r²SCAN+rVV10 with HSE06 band edges predicts that 4H SiC(11-20) with a Bi(01-12) overlayer (remark: this method failed a lab check: a barrier's change between two metals on one substrate) has an electron barrier of 1.61 eV and a hole barrier of 1.53 eV.
r²SCAN+rVV10 with HSE06 band edges gives InP(110)/Ba3MgNb2O9(11-20) a valence offset (film less substrate) of 2.73 eV and a conduction offset (film less substrate) of -0.14 eV.
r²SCAN+rVV10 predicts that NbAs2(20-1) on ScAlN2(110) [wurtzite (10-10)] (remark: this method failed a lab check: work of separation) has a work of separation of 1.38 J/m².
r²SCAN with HSE06 band edges predicts that the Gd5Si3–Si(111) interface, with interfacial B (remark: this method failed its lab check; 4f levels left out) has an electron barrier of 0.24 eV and a hole barrier of 0.88 eV.
r²SCAN+rVV10 with HSE06 band edges gives Fd-3m MgAl2O4(100) on R-3m CuAlO2(01-12) a valence offset (film less substrate) of -4.25 eV and a conduction offset (film less substrate) of -0.48 eV.
r²SCAN+rVV10 predicts that Ti(0001) on La2O3(0001) (remark: this method failed a lab check: a work of adhesion's change between two substrates) has a work of separation of 2.14 J/m², a work of adhesion (at most twice the metal's surface energy) of 2.14 J/m² and a contact angle of 96 degrees.
r²SCAN+rVV10 gives I4/mmm MoSi2(001) on P42/nmc HfO2(001) (remark: this method failed a lab check: work of separation) a work of separation of 1.71 J/m².
r²SCAN with HSE06 band edges gives the MgCu2–O-terminated diamond(111) interface (remark: this method failed its lab check) an electron barrier of 4.52 eV and a hole barrier of 0.78 eV.